First-principles data

Task: estimate the LDA result for a 2D sheet of Bi1 Sb1 Se3 (in-plane strain: +1%, biaxial).
Answer: minimum optical phonon frequency ω$_{min}$ at the Γ point (imaginary modes negative) 48.89 1/cm

Q: What does r²SCAN give for Zr2N2S (space group P63/mmc) (+1.5% shear strain between [1-100] and [11-20])?
A: The minimum optical phonon frequency ω$_{min}$ at the Γ point (imaginary modes negative) is 69.43 1/cm, the average high-frequency dielectric constant is 8.586 and the directionally averaged long-wavelength refractive index is 2.930.

Q: What does PET-OMat-S (machine-learned potential) give for Fe6 Mn1 Pt1 (space group P4/mmm)?
A: The minimum optical phonon frequency ω$_{min}$ at the Γ point (imaginary modes negative) is 116.5 1/cm.

Task: estimate the PBE result for Pb3SiO (space group Pm-3m).
Answer: minimum optical phonon frequency ω$_{min}$ at the Γ point (imaginary modes negative) -91.23 1/cm